[DFT (r2SCAN)] a-InZnO (In:Zn = 2:1), In atom (with a share of the trapped electrons; neighbours O at 2.12, 2.19, 2.19, 2.32 and 2.34 Å; nearest metal In at 2.87 Å; 2.07 Å from the defect) at an O vacancy holding one H (charge -1; as H on metal; the missing O was bonded to 3 In; nearest metals In at 1.8 Å, In at 2.1 Å, In at 2.7 Å, In at 3.5 Å and In at 3.6 Å) (remark: not checked against measurements; a learned potential made the glass; it may ionize in a larger cell; metals trap two of the electrons, and in HSE06 such forms are almost never as stable as charge +1; without the cell's charged background, about 0.2 eV higher per unit of positive charge; with the core hole its sign may differ): ΔEB(In 1s, initial state) with respect to the pristine-film In average = -0.05 eV, initial-state ΔBE(In 1s) vs. the same atom without the defect = 0.26 eV